DFT results

The niobium-oxygen pair (Nb_Zr–Oᵢ) in monoclinic zirconium(IV) oxide (charge 0, spin 1/2, about C1 symmetry, nucleus: Zr with 8 O at 2.05 to 2.38 Å, 2.19 Å from the atom with the most spin) was studied in r2SCAN on HSE06 geometries (remark: this charge is never the stable one), where its ⁹¹Zr quadrupole coupling constant CQ equals 21.0 MHz and its spin density integrated over the atom's Voronoi cell equals -0.014 electrons.

The lanthanum-hydrogen pair (La_Zr–Hᵢ) in ordered Hf₀.₅Zr₀.₅O₂ (Pc) (polar orthorhombic phase, Hf and Zr in alternate (001) planes, charge -1, spin 1/2, about C1 symmetry, nucleus: Zr with 7 O at 2.08 to 2.21 Å, 3.29 Å from the atom with the most spin) was studied in PBEsol on HSE06 geometries (remark: not checked against measurements; this charge is never the stable one; the sign means little, as η is near 1), where its ⁹¹Zr quadrupole coupling constant CQ equals -11.6 MHz.

P on Si's site next to a vacancy of Zr in ZrSiO4 (I41/amd) (charge 0, spin 1/2, about C1 symmetry, nucleus: Zr with 8 O at 2.12 to 2.28 Å, 4.22 Å from the atom with the most spin) was studied in PBEsol on HSE06 geometries (remark: this charge is never the stable one), where its ⁹¹Zr quadrupole coupling constant CQ equals 13.5 MHz and its spin density integrated over the atom's Voronoi cell equals 0.000 electrons.